Simulation summary

Task: estimate the HSE06 + spin-orbit coupling result for GaN/In₀.₂₅Al₀.₆₈₇₅Ga₀.₀₆₂₅N on a (0001) GaN substrate (remark: this method failed a lab check: barrier for holes).
Answer: valence band offset of GaN with respect to In₀.₂₅Al₀.₆₈₇₅Ga₀.₀₆₂₅N 0.278 eV

Q: What does HSE06 + spin-orbit coupling give for InAsSb (68.75% Sb)/InAlSb (43.75% In) on a (110) AlSb substrate?
A: The valence band offset of InAs₀.₃₁₂₅Sb₀.₆₈₇₅ with respect to In₀.₄₃₇₅Al₀.₅₆₂₅Sb is 0.126 eV and the calculated band gap of InAs₀.₃₁₂₅Sb₀.₆₈₇₅ is 0.075 eV.

Task: estimate the HSE06 + spin-orbit coupling result for AlGaN (81.25% Al)/InGaN (18.75% In) on a (0001) GaN substrate (remark: this method failed a lab check: barrier for holes).
Answer: valence band offset of Al₀.₈₁₂₅Ga₀.₁₈₇₅N with respect to In₀.₁₈₇₅Ga₀.₈₁₂₅N -0.605 eV

Q: What does HSE06 + spin-orbit coupling give for In₀.₂₅Al₀.₄₃₇₅Ga₀.₃₁₂₅N/In₀.₁₈₇₅Al₀.₁₈₇₅Ga₀.₆₂₅N on a (0001) GaN substrate (remark: this method failed a lab check: barrier for holes)?
A: The valence band offset of In₀.₂₅Al₀.₄₃₇₅Ga₀.₃₁₂₅N with respect to In₀.₁₈₇₅Al₀.₁₈₇₅Ga₀.₆₂₅N is -0.139 eV.

Q: What does a dielectric-dependent hybrid + spin-orbit coupling give for La₀.₅Y₀.₅ScO₃/La₀.₅Y₀.₅Al₀.₇₅Lu₀.₂₅O₃ on a (001) SrTiO₃ substrate?
A: The valence band offset of La₀.₅Y₀.₅ScO₃ with respect to La₀.₅Y₀.₅Al₀.₇₅Lu₀.₂₅O₃ is 0.083 eV.

Task: estimate the HSE06 + spin-orbit coupling result for InAlN (31.25% In)/AlGaN (81.25% Al) on a (0001) GaN substrate (remark: this method failed a lab check: barrier for holes).
Answer: valence band offset of In₀.₃₁₂₅Al₀.₆₈₇₅N with respect to Al₀.₈₁₂₅Ga₀.₁₈₇₅N 0.211 eV

Task: estimate the HSE06 + spin-orbit coupling result for SiSn (9.375% Sn)/SiGe (28.125% Ge) on a (001) Si substrate (remark: the electron barrier from the first layer into the second missed its lab check).
Answer: valence band offset of Si₀.₉₀₆₂₅Sn₀.₀₉₃₇₅ with respect to Si₀.₇₁₈₇₅Ge₀.₂₈₁₂₅ 0.035 eV

Task: estimate the HSE06 + spin-orbit coupling result for Hg₀.₅₆₂₅Cd₀.₄₃₇₅S₀.₃₇₅Te₀.₆₂₅/Hg₀.₅Cd₀.₅Se₀.₆₂₅Te₀.₃₇₅ on a (110) GaSb substrate.
Answer: valence band offset of Hg₀.₅₆₂₅Cd₀.₄₃₇₅S₀.₃₇₅Te₀.₆₂₅ with respect to Hg₀.₅Cd₀.₅Se₀.₆₂₅Te₀.₃₇₅ 0.082 eV and calculated band gap of Hg₀.₅Cd₀.₅Se₀.₆₂₅Te₀.₃₇₅ 0.412 eV

Task: estimate the HSE06 + spin-orbit coupling result for GaN/In0.1875Ga0.8125N on GaN(10−10) (remark: this method failed a lab check: barrier for holes).
Answer: valence band offset of GaN with respect to In₀.₁₈₇₅Ga₀.₈₁₂₅N -0.167 eV

Q: What does HSE06 + spin-orbit coupling give for In₀.₂₅Al₀.₅Ga₀.₂₅N/AlGaN (68.75% Al) on a (0001) GaN substrate (remark: this method failed a lab check: barrier for holes)?
A: The valence band offset of In₀.₂₅Al₀.₅Ga₀.₂₅N with respect to Al₀.₆₈₇₅Ga₀.₃₁₂₅N is 0.274 eV.

Q: What does HSE06 + spin-orbit coupling give for InGaN (18.75% In)/GaN on a (10−10) Mg₀.₃₁₂₅Zn₀.₆₈₇₅O substrate (remark: this method failed a lab check: barrier for holes)?
A: The valence band offset of In₀.₁₈₇₅Ga₀.₈₁₂₅N with respect to GaN is 0.047 eV.